DFT results

[ωB97M-V//r2SCAN+rVV10] methylated amorphous SiO2 with 2.8 Si-CH3/nm² and 1.4 OH/nm² (model of SiOCH), reaction AsH3 → AsH2* + H* (with the H going to the surface's O, opening one of the surface's Si-O bonds), 1.45 nm² cell (remark: r2SCAN+rVV10 missed its lab check on barriers; a lower path may exist; one patch of a glass that a learned potential made; the slab may have a lower form): Ea from the adsorbed state = 2.81 eV, transition-state energy referenced to the reactants at infinite separation = 2.41 eV
[optB88-vdW//r2SCAN+rVV10] bare TiN(100), reaction iPrOH → OiPr* + H* (by O-H scission, with the H going to the surface's N; iPrOH = isopropanol), 1.16 nm² cell (remark: r2SCAN+rVV10 missed its lab check on barriers): transition-state energy referenced to the reactants at infinite separation = -0.51 eV
[RPBE on r2SCAN geometries] zinc metal (Zn) [P63/mmc, #194], I1 stacking fault on (0001) (remark: not checked against measurements): fault energy per unit area = 58.3 mJ/m²
[PBE0-D3(BJ)//ωB97X-D3(BJ)] gas-phase ion-pair formation e⁻ + Hdmap → CH2NMe2⁺ + CH3CHOH⁻ + e⁻, parent molecule: 1-dimethylamino-2-propanol (remark: not checked against measurements): thermodynamic threshold energy at 0 K = 9.29 eV
[DFT (r2SCAN)] amorphous In-Ga-Zn-O (In:Ga:Zn = 3:1:2), O atom (bonded to 1 In, 1 Ga and 2 Zn; 3.49 Å from the defect) at interstitial H (charge -1; as H on metal; nearest metals Ga at 1.6 Å, In at 2.2 Å, Zn at 3.2 Å, Zn at 3.3 Å and Zn at 3.3 Å) (remark: not checked against measurements; a learned potential made the glass; usually not the lowest form at this charge; without the cell's charged background, about 0.2 eV higher per unit of positive charge; with the core hole its sign may differ): O 1s binding energy shift without final-state effects, relative to the O average in the defect-free film = -0.07 eV, defect-induced initial-state shift in the O 1s binding energy of the same atom = -0.09 eV
[r2SCAN+rVV10 with PBEsol's Born charges and ε∞] anatase-phase TiO2 in which 1 Y and 1 P replace Ti atoms in a cell of 8 formula units, lowest arrangement found, stress-free, space group Cm, the ideal anatase cell's axes a ≤ b, single domain at 0 K and fixed strain (remark: this method missed its lab check; the anatase cell is partly reconstructed): εr along b between E = −1 and +1 MV/cm = 35.2, induced polarization along b at 1 MV/cm (stiffer sense) = 3.02 μC cm⁻², charged energy density for a b-axis field of 1 MV/cm with the dielectrically stiffer polarity = 1.50 J/cm³, ΔPb from 0 to 1 MV/cm (E ∥ b, softer sense) = 3.03 μC cm⁻², ESD at 1 MV/cm along b (softer bias polarity) = 1.51 J/cm³
[PBEsol ΔSCF on r2SCAN+rVV10 geometries] Si0.5Ge0.5(100)-(2×1) slab whose dimer atoms each carry one H, surface Si atom (bonded to H, Si and Ge, and to C of the adsorbate; level with the adsorbate-free surface's top heavy atom) beside reacted AlEt3 (split into C4H10Al (on Ge) and C2H5 (on Si)), coverage 0.82 per nm² (remark: its lab check passed, but had no case like this; one random arrangement of the alloy; other products may be lower): Si 2p3/2 BE (vs. E_vac of the adsorbate-free surface, one-point calibration to experiment) = 104.48 eV, Si 2p3/2 BE shift from the substrate signal = 0.40 eV
[transition-state theory on rev-vdW-DF2//r2SCAN+rVV10] clean Mo(110), tetrakis(dimethylamido)molybdenum adsorbed on a full inhibitor layer of aniline (bound by aniline → C6H6N* + ½ H2; 2.6 per nm²), less one molecule per cell,, 1.54 nm² cell, gas at 10 Pa (remark: not checked against measurements; its electronic state is in doubt; with estimated vibrations): log10 θ_mol,eq (fractional, non-reactive) at 250 °C = -7.5
[rev-vdW-DF2] bare monoclinic HfO2(-111), ordered monolayer of the phosphonic acid C11H25O4P (R-PO(OH)2 → RPO3H* + H*, R = 11-hydroxyundecyl, H* on a surface anion) (remark: this kind of calculation missed its lab check; at one density or more, a proton has passed between the heads, so the equation gives their average form; at one density or more, protons moved, so the layer isn't quite the equation's product): packing density with the lower energy per molecule (2.29 vs. 4.58) = 2.29 molecules/nm²
[r2SCAN ΔSCF on r2SCAN+rVV10 geometries] bare RuAl(110), Cl atom (bonded to Al and 2 Ru of the surface) of reacted SiH2Cl2 (split into ClSi (on Ru), 2 × H (on Ru) and Cl (on Al and Ru)), coverage 1.00 per nm² (remark: not checked against measurements; other products may be lower): Cl 2p3/2 core-level shift (CLS) from Cl bound to Si in gas-phase SiH2Cl2 after conversion to the vacuum scale by adding the adsorbate-free surface's work function = -2.87 eV, Cl 2p3/2 initial-state shift vs. Si-bound Cl in SiH2Cl2(g), adsorbate-free surface work function added = 0.59 eV, final-state effect on the Cl 2p3/2 core-electron binding energy shift from Cl bonded to Si in gaseous SiH2Cl2, with energy scales aligned by adding the adsorbate-free surface's work function = -3.46 eV
[r2SCAN+rVV10] bare Ir(111), reaction WCl5 → WCl4* + Cl* (dissociative adsorption), 1.02 nm² cell: q_Bader of the reacting W atom at the TS = 1.81 e, q_Bader of the reacting Cl atom at the TS = -0.41 e
[DFT (r2SCAN)] wurtzite Al0.75Sc0.25N alloyed with La at 8.33% of the cation sites, (0001) film at 0% biaxial strain, one quasi-random Al32Sc12La4N48 cell (remark: the same calculation in r2SCAN+rVV10 missed its lab check): ε∞,⊥ = 5.26, high-frequency dielectric constant parallel to the c axis = 5.39
[harmonic transition-state theory on r2SCAN+rVV10//rev-vdW-DF2] CHCHCHC* → CHCHCC* + H* on Al/Ir-terminated IrAl(110) (remark: the same calculation in rev-vdW-DF2 missed its lab check on barriers): decadic logarithm of the forward rate coefficient in s⁻¹ at 200 °C = 1.3, decadic logarithm of the forward rate coefficient in s⁻¹ at 300 °C = 3.3, decadic logarithm of the forward rate coefficient in s⁻¹ at 400 °C = 4.8, log10(k_rev/s⁻¹) at 300 °C, per site at unit coverages = 0.2
[rev-vdW-DF2] 3-atom Al cluster on the bare α-Al2O3(0001) surface, unreacted with the surface (remark: the same calculation in r2SCAN+rVV10 missed its lab check; the flat form isn't level): energy of the heaped or upright form less the flat-lying form = -0.51 eV
[r2SCAN + transition-state theory with r2SCAN vibrations] Os2Al3 [I4/mmm, #139], Os on Al's site paired with one Al vacancy (remark: this method missed its lab check on diffusion in compounds; its lowest form is Os vacancy plus 2 × Os on Al's site; a lower path may exist; uses lower magnetic states in which it wasn't relaxed): log10(D_defect,c / cm² s⁻¹) at 300 °C = -28.4
[LAK on r2SCAN geometries] amorphous InGaZnO4, Zn atom (bonded to 4 O; 2.38 Å from the defect) at interstitial H (charge -1; as a hydroxyl; nearest metals Zn at 2.4 Å, Zn at 2.4 Å, Zn at 2.4 Å, Zn at 2.9 Å and Zn at 3.0 Å) (remark: such values missed their lab check; a learned potential made the glass; metals trap two of the electrons, and in HSE06 such forms are almost never as stable as charge +1; includes a lasting rearrangement of the glass): C_Q (e²qQ/h) of ⁶⁷Zn = -26.1 MHz
[HSE06 on r2SCAN geometries] amorphous In-Ga-Zn-O (In:Ga:Zn = 1:1:2), In atom (neighbours O at 2.05, 2.11, 2.15 and 2.17 Å; nearest metal Ga at 3.38 Å; 2.2 Å from the defect) at an O vacancy (charge +1; the missing O was bonded to 2 In and 1 Ga; nearest metals Ga at 1.8 Å, In at 2.2 Å, In at 2.2 Å, Ga at 3.3 Å and Ga at 3.5 Å) (remark: a learned potential made the glass; it may ionize in a larger cell; this form is never the stable one in HSE06): atomic s spin population ρs in the PAW sphere = 0.017 electrons, α minus β p-electron population in the atom's PAW sphere = 0.002 electrons, d-orbital spin population in the atom's PAW sphere = 0.002 electrons
[ωB97M-V//ωB97X-D3(BJ)] gas-phase reaction MoH2Cp2 + Si(OH)(NH2)3 → MoH(OSi(NH2)3)Cp2 + H2, second reactant: a molecular model of a silanol on nitride; surface modeled: silicon nitride: Eckart transmission coefficient for the highest-energy transition state at 100 °C = 1.3, Eckart transmission coefficient for the highest-energy transition state at 200 °C = 1.2, Eckart transmission coefficient for the highest-energy transition state at 300 °C = 1.1, Eckart transmission coefficient for the highest-energy transition state at 400 °C = 1.1
[r2SCAN-D4//ωB97X-D3(BJ)] gas-phase dissociation Htriaz → (CH3)2CHNHNNC(CH3)2 + H, parent molecule: 1,3-diisopropyltriazene (remark: not checked against measurements): bond cleavage energy at 0 K = 3.02 eV
[r2SCAN+rVV10 on rescaled PBEsol geometries] Co [P63/mmc], cleavage on the (10-10) plane, cut between atomic planes 1.42 Å apart (remark: not checked against measurements): relaxed work of separation W_sep in the 1×1 surface cell (both surfaces combined) = 5.42 J/m2, unrelaxed work of separation (both surfaces combined) = 5.50 J/m2, maximum traction under rigid separation (estimated at the PBEsol peak-traction opening) = 34.1 GPa
[r2SCAN with semicore states] amorphous ternary oxide containing indium and gallium in a mole ratio of 1 to 2, Ga atom (bonded to 5 O at 1.89 to 1.99 Å), defect-free, quenched sample 2 (remark: such values missed their lab check; a learned potential made the glass): nuclear quadrupole coupling constant C_Q of ⁷¹Ga = -18.8 MHz
[r2SCAN+rVV10] clean Cu(111), band of the skeletal bend at NH bonded to C and two Cu (mixed with the bend of NH bonded to C and two Cu; one mode per cell) at the reacting site after the step aniline → NHPh* + H* (aniline dissociates at a bond to H), 0.9 nm² cell (remark: such values missed their lab check in r2SCAN+rVV10; the product may have lower forms): harmonic wavenumber = 470 cm⁻¹
[PBE0-D3(BJ)//ωB97X-D3(BJ)] gaseous RuH4, name: ruthenium tetrahydride (remark: not checked against measurements): vertical IP = 8.69 eV, AIE (cation rearranges) = 7.88 eV, EA (vertical) = 0.32 eV, adiabatic electron affinity = 0.81 eV, negative-ion vertical detachment energy = 1.98 eV
[HSE06 ΔSCF on r2SCAN+rVV10 geometries] gaseous tris(acetylacetonato)rhodium (Rh(acac)3), C atom (bonded to H and 2 C; one of 3 alike), isolated molecule (remark: its lab check passed, but lacked some of these elements): EB(C 1s) (E_vac = 0, calibrated to one experimental line) = 289.26 eV, C 1s binding energy shift relative to C bonded to 4 H in gas-phase CH4 = -1.58 eV